NpRh2S6Tl2 in C2/m; r2SCAN; magnetic moment 0.00 Bohr magnetons per atom